First-principles data

* intermetallic CoAuNi (space group I4mm): BLYP formation energy per atom 0.1 eV per atom
* BiGa3S2Te4 (space group R3m): SG4 (remark: doubtful: it includes the strain energy of another functional's geometry) formation energy per atom -0.2 eV per atom
* Sr2CoAuP (strontium cobalt gold phosphide) (space group P4/mmm): DFT (r2SCAN) formation energy per atom -0.5 eV per atom
* SbB3As4 (space group P-4m2): RPA@r2SCAN (remark: doubtful: it includes the strain energy of another functional's geometry) formation energy per atom 0.1 eV per atom
* intermetallic WIrCuAl3 (space group P2/m): hybrid DFT (HSE06) (remark: doubtful: it includes the strain energy of another functional's geometry) formation energy per atom -0.1 eV per atom
* intermetallic Mg2Ti3Ag (space group P4/mmm): vdW-DF2 (remark: doubtful: it includes the strain energy of another functional's geometry) formation energy per atom 0.2 eV per atom
* Zn3HgS3Se (space group Amm2): MS0 formation energy per atom -0.6 eV per atom
* CdP2 (cadmium phosphide) (space group I4122): DFT (PBEsol) formation energy per atom -0.1 eV per atom